[SevenNet-l3i5 (machine-learned potential)] Mg2LuTaO6 (P4/mmm, #123): enthalpy of formation = -2.40 eV per atom
[PET-MAD-S 1.6 (machine-learned potential)] In2Al4N5P (P3m1, #156): enthalpy of formation = -0.84 eV per atom
[PET-OMat-S+D3(BJ) (machine-learned potential)] ScSb3Se3Te3 (R3m, #160): enthalpy of formation = -0.46 eV per atom
[SevenNet-l3i5 (machine-learned potential)] beta-PbO (Pbcm), started as Pca21 (remark: doubtful: it includes the strain energy of another functional's geometry): enthalpy of formation = -1.10 eV per atom [experiment: formation enthalpy = -218 kJ/mol (298 K, yellow form)]
[PBE+D3(BJ)] In3GaSe4 (P3m1): enthalpy of formation = -0.48 eV per atom
[PBEsol] ordered Al0.5Ga0.5N (R-3m, #166): enthalpy of formation = -0.74 eV per atom
[PET-OMat-S (machine-learned potential)] TaW2MoSe8 (Pmm2, #25) (remark: doubtful: it includes the strain energy of another functional's geometry): enthalpy of formation = -0.63 eV per atom
[PET-MAD-S 1.6 (machine-learned potential)] HfSi5N8 (I-4): enthalpy of formation = -1.20 eV per atom
[PBE+D3(BJ)] LaTeCl (P6_3mc, #186): enthalpy of formation = -1.92 eV per atom
[PBE] Ta2Co21B6 (Fm-3m, #225): enthalpy of formation = -0.28 eV per atom
[PET-MAD-S 1.6 (machine-learned potential)] ordered GaSb0.25As0.75 (P-43m, #215): enthalpy of formation = -0.37 eV per atom
[PBE] HfZrV2O8 (Pm, #6) (remark: doubtful: it includes the strain energy of another functional's geometry): enthalpy of formation = -2.83 eV per atom
[PBE+U] Sr3InCrO6 (R-3c, #167): enthalpy of formation = -2.75 eV per atom
[RPBE] TiO (P63/mmc) (remark: doubtful: it includes the strain energy of another functional's geometry): enthalpy of formation = -2.18 eV per atom [experiment: TiO (cubic, Fm-3m): formation enthalpy = -519.7 kJ/mol (298 K)]
[PBE] Dy9Fe2P4 (P4/mbm, #127): enthalpy of formation = -0.81 eV per atom
[PET-OMat-S (machine-learned potential)] MoReS3Se (P3m1, #156) (remark: doubtful: it includes the strain energy of another functional's geometry): enthalpy of formation = -0.51 eV per atom
[MS2] LiVF3 (R-3, #148) (remark: doubtful: it includes the strain energy of another functional's geometry): enthalpy of formation = -2.73 eV per atom
[LAK] Bi2FeAlO6 (R3, #146) (remark: not the ground state; doubtful: it includes the strain energy of another functional's geometry): enthalpy of formation = -1.94 eV per atom
[PBEsol] B2 CoFe (Pm-3m, #221): enthalpy of formation = -0.03 eV per atom
[r2SCAN] SnGeSeTe (Pmn21) (remark: doubtful: it includes the strain energy of another functional's geometry): enthalpy of formation = -0.22 eV per atom
[PBE] Ti3Ir3GeSi2 (P-62m, #189): enthalpy of formation = -0.84 eV per atom
[PBE] Cu2GaAlO4 (P-3m1, #164): enthalpy of formation = -1.67 eV per atom
[PBE+U] BiMnPtO5 (P-1, #2): enthalpy of formation = -1.34 eV per atom
[PBE] VWN2 (P3m1, #156) (remark: doubtful: it includes the strain energy of another functional's geometry): enthalpy of formation = -0.68 eV per atom